Calculated properties

formula	space group	method	result
AlN<sub>5</sub>Zr<sub>3</sub>	C2/m	r²SCAN+rVV10	magnetic moment 0.00 μB/atom
Au<sub>2</sub>Mn<sub>2</sub>O<sub>5</sub>	C2	r²SCAN+U	formation energy -1.24 eV/atom